First-principles data

Mg3O16Pt4Zn5 in #10, (10-1) slab
functional: r2SCAN
E_surf: 1.31 J m⁻²